Q: What does PBEsol give for Y on In's site in wurtzite InN [P63mc] (neutral) (remark: the host's gap nearly or wholly closes in this functional)?
A: The on-site force constant of Y along the softest direction is 14.5 eV/Å², the intermediate principal on-site spring constant k_mid of yttrium is 16.5 eV/Å² and the on-site force constant of Y along the stiffest direction is 16.5 eV/Å².